r²SCAN run on SnMgGe4O6 [Pmm2, No. 25] (remark: doubtful: it includes the strain energy of another functional's geometry) finished: excess enthalpy over a mechanical mixture of Pmm2 MgSn5O6 and Pmm2 MgGe5O6 = -0.336 meV/atom
LDA run on MgSn2Ge3O6 [Pmm2] (remark: doubtful: it includes the strain energy of another functional's geometry) finished: excess enthalpy over a mechanical mixture of Pmm2 MgSn5O6 and Pmm2 MgGe5O6 = 7.762 meV/atom